Computed values

PBEsol+SOC run on NdOs2Al2B (space group P4/mmm, #123) (remark: doubtful) finished: density of states within about 0.2 eV of the Fermi level = 2.647 states/eV per atom, largest spin moment on one atom = 0.013 μB
HSEsol run on MgTaPt2 (space group P4/mmm, #123) finished: volume = 15.4 Å³ per atom
PBEsol run on CaCdCu (space group P4/nmm, #129) finished: lowest optical phonon at the zone centre (negative if imaginary) = 87.74 cm⁻¹, resistivity from phonons at 300 K (in the basal plane) = 7.992 μΩ cm, resistivity from phonons at 300 K (along c) = 20.11 μΩ cm, electron-phonon coupling constant λ = 0.267, electrons' mean free path at 300 K = 12.76 nm
PBEsol run on Sr3PdAl3Ge2 (space group P-62m, #189) finished: phonon-limited resistivity at 300 K = 57.4 μΩ cm